Computed values

Task: estimate the HSE06+D3(BJ) result for Ag$_{2}$TeCl$_{6}$ in R$\bar{3}$ (biaxially strained by +1% in the (11$\bar{2}$0) plane, cell otherwise fixed).
Answer: computed E$_{g}$ 3.49 eV

Task: estimate the r2SCAN meta-GGA result for Al$_{6}$N$_{2}$P$_{3}$Sb in Pm.
Answer: mass per unit volume 3.208 g cm⁻³, mean nearest-neighbour distance 2.128 Å, a-axis length 5.133 Å, b lattice parameter 3.620 Å, unit-cell parameter c 11.27 Å and β (conventional cell) 90.20 °

Task: estimate the PET-OMat-S (machine-learned potential) result for Pd2Co3Pt2Ni in I-4m2 (+0.75% biaxial strain in the (100) plane).
Answer: strain energy 1.074 meV/atom and mean in-plane normal stress in the tension-positive convention 1.675 GPa

Task: estimate the r2SCAN meta-GGA result for La$_{2}$Rh$_{4}$PdBi$_{3}$ in P$\bar{4}$m2.
Answer: average DOS within approximately ±0.2 eV of the Fermi level 0.436 states/eV per atom, G$_{VRH}$ 26.19 GPa, E$_{VRH}$ 72.65 GPa, second-order elastic constant C$_{11}$ 135.0 GPa, second-order elastic constant C$_{12}$ 96.22 GPa and second-order elastic constant C$_{13}$ 90.04 GPa

Q: What does HSE06 hybrid DFT give for Ga$_{3}$AlNBi$_{3}$ in Pmm2?
A: The computed E$_{g}$ is 0.00 eV.

Q: What does HSE06 hybrid DFT give for Sr$_{2}$YBiO$_{2}$Te$_{3}$ in Cm?
A: The mass per unit volume is 5.852 g cm⁻³, the mean nearest-neighbour distance is 2.493 Å, the a-axis length is 14.33 Å, the b lattice parameter is 4.280 Å, the unit-cell parameter c is 9.652 Å and the β (conventional cell) is 121.6 °.

Q: What does r2SCAN meta-GGA give for Ti$_{5}$Co in Cmmm?
A: The atomic volume is 15.6 Å³ per atom.

Task: estimate the PET-MAD-S 1.6 (machine-learned potential) result for La$_{4}$Li$_{4}$SiGe$_{3}$ in C2 (remark: without LO-TO splitting).
Answer: highest optical phonon frequency at Γ 470 cm⁻¹